amorphous InGaZnO4 of low density (5.53 g/cm³), O atom (bonded to 1 In, 1 Ga and 1 Zn; 2.93 Å from the defect) at an O vacancy with one H 3.2 Å away (charge -1; as H on metal; the missing O was bonded to 3 In and 1 Ga; the metals nearest to the vacant site are Zn at 1.4 Å, In at 1.8 Å, In at 2.3 Å, Ga at 3.0 Å and Ga at 3.5 Å); r²SCAN (remark: such values missed their lab check; a learned potential made the glass; metals trap two of the electrons, and in HSE06 such forms are almost never as stable as charge +1; includes a lasting rearrangement of the glass); ¹⁷O quadrupole coupling constant (C_Q): 4.53 MHz; η (EFG): 0.50
amorphous In-Ga oxide (In:Ga = 1:1), O atom (bonded to 2 In and 1 Ga; to 3 In and 1 Ga without the defect; 2.89 Å from the defect) at an O vacancy holding one H (charge -1; as H on metal; the missing O was bonded to 1 In and 2 Ga; nearest metals Ga at 1.7 Å, In at 2.0 Å, Ga at 3.0 Å, Ga at 3.5 Å and Ga at 3.5 Å); r²SCAN (remark: such values missed their lab check; a learned potential made the glass; it may ionize in a larger cell; metals trap two of the electrons, and in HSE06 such forms are almost never as stable as charge +1; includes a lasting rearrangement of the glass); ¹⁷O quadrupole coupling constant (C_Q): 4.42 MHz; η (EFG): 0.66
non-crystalline In-Ga oxide of metal composition In:Ga = 1:5, O atom (bonded to 2 In and 1 Ga; 3.99 Å from the defect) at interstitial H (charge -1; as H on metal; nearest metals Ga at 1.5 Å, In at 2.3 Å, Ga at 2.3 Å, Ga at 3.5 Å and Ga at 3.5 Å); LAK on r²SCAN geometries (remark: such values missed their lab check; a learned potential made the glass; usually not the lowest form at this charge; includes a lasting rearrangement of the glass); ¹⁷O quadrupole coupling constant (C_Q): 3.73 MHz
In-Ga-Zn oxide (amorphous, 3:2:1 metal atomic ratio), O atom (bonded to 2 In and 1 Ga at 1.87 to 2.12 Å), defect-free, quenched sample 7; r²SCAN (remark: such values missed their lab check; a learned potential made the glass); ¹⁷O quadrupole coupling constant (C_Q): 5.20 MHz; η (EFG): 0.88
amorphous Ga-Zn oxide (Ga:Zn = 5:1), O atom (bonded to 2 Ga and 1 Zn; 3.73 Å from the defect) at interstitial H (charge +1; as a hydroxyl; nearest metals Ga at 2.4 Å, Ga at 2.5 Å, Ga at 2.5 Å, Zn at 3.0 Å and Ga at 3.1 Å); HSE06 on r²SCAN geometries (remark: such values missed their lab check; a learned potential made the glass); ¹⁷O quadrupole coupling constant (C_Q): 6.00 MHz
In-Ga-Zn oxide (amorphous, 1:3:6 metal atomic ratio), O atom (bonded to 1 Ga and 3 Zn; 3.09 Å from the defect) (the lower in coupling of 2 such) at an O vacancy (charge 0; the missing O was bonded to 1 Ga and 3 Zn; nearest metals Zn at 1.4 Å, Ga at 1.6 Å, Zn at 2.4 Å, Zn at 2.6 Å and Zn at 3.3 Å); LAK on r²SCAN geometries (remark: such values missed their lab check; a learned potential made the glass; includes a lasting rearrangement of the glass); ¹⁷O quadrupole coupling constant (C_Q): -1.86 MHz
non-crystalline Ga-Zn oxide of metal composition Ga:Zn = 2:1, O atom (bonded to 3 Ga; 3.24 Å from the defect) at an O vacancy holding one H (charge -1; as H on metal; the missing O was bonded to 2 Ga and 2 Zn; nearest metals Ga at 1.6 Å, Ga at 2.1 Å, Zn at 2.4 Å, Zn at 3.3 Å and Zn at 3.4 Å); HSE06 on r²SCAN geometries (remark: such values missed their lab check; a learned potential made the glass; metals trap two of the electrons; includes a lasting rearrangement of the glass); ¹⁷O quadrupole coupling constant (C_Q): 6.43 MHz
non-crystalline In-Ga oxide of metal composition In:Ga = 2:1, O atom (bonded to 3 In and 1 Ga at 1.83 to 2.26 Å) (the higher in coupling of 2 such), defect-free, quenched sample 3; HSE06 on r²SCAN geometries (remark: such values missed their lab check; a learned potential made the glass); ¹⁷O quadrupole coupling constant (C_Q): -1.55 MHz